DFT results

| crystal | space group | system | method | shortest Bi–Cd separation, defect charge 0 [Å] | off-center distance of the Bi dopant, charge state 0 [Å] |
|---|---|---|---|---|---|
| zinc-blende cadmium sulphide | F-43m | bismuth-on-sulfur substitution | DD-RSH-CAM | 2.76 | 0.03 |